Pt$_2$PdSn$_6$ in P-3m1 was studied in r²SCAN (remark: doubtful: it includes the strain energy of another functional's geometry), where its E$_{form}$ equals -0.41 eV atom⁻¹.
Within PET-MAD-S 1.6 (machine-learned potential), Ca$_2$Y$_4$Au$_4$ZnAgIn$_6$ in Imm2 is found to have an E$_{form}$ of -0.74 eV atom⁻¹.